Calculated properties

r2SCAN gives SrLaAg₂Ge₂ (P3̄m1) a bulk modulus of 60 GPa. r2SCAN predicts that Rh₃GaAl₂ (P4/mmm) has a N(E_F) of 0.24 per eV per atom.